crystal & functional & remark & result \\
\hline
Al(CH$_{2}$CHCH$_{2}$)(CH$_{3}$)$_{2}$(ads) → Al(CH$_{3}$)$_{2}$(ads) + CH$_{2}$CHCH$_{2}$(ads) on mixed-terminated (Al/Ni) NiAl(110) & rev-vdW-DF2 & the saddle has no imaginary mode on a rigid slab & Al-C distance in the transition state (breaking bond) 2.34 Å; net Bader charge on the adsorbate in the transition state -0.11 e; zero-point correction to the forward barrier -0.01 eV \\
the reaction Al(CH3)I* → AlI* + CH3* on Al-terminated Al3Ti(110) & rev-vdW-DF2 & - & Al-C distance in the transition state (breaking bond) 2.57 Å; magnitude of the transition state's imaginary frequency (rigid slab) 83 cm-1; net Bader charge on the adsorbate in the transition state -0.87 e; zero-point correction to the forward barrier -0.02 eV \\
reaction Al(CH3CH(CH2)CH3)3Cl* + CoCl* → Al(CH3CH(CH2)CH3)2Cl* + Co(CH3CH(CH2)CH3)Cl* on Al/Co-terminated CoAl(110) & rev-vdW-DF2 & further bonds break past the saddle & Al-C distance in the transition state (breaking bond) 2.29 Å; C-Co distance in the transition state (forming bond) 2.18 Å; magnitude of the transition state's imaginary frequency (rigid slab) 397 cm-1; net Bader charge on the adsorbate in the transition state -0.97 e; zero-point correction to the forward barrier 0.01 eV \\
Al(C$_{2}$H$_{5}$)Br* → AlBr* + C$_{2}$H$_{5}$* on Al-terminated Al$_{3}$Ta(110) & rev-vdW-DF2 & the saddle has no imaginary mode on a rigid slab & Al-C distance in the transition state (breaking bond) 3.47 Å; net Bader charge on the adsorbate in the transition state -1.02 e; zero-point correction to the forward barrier -0.02 eV \\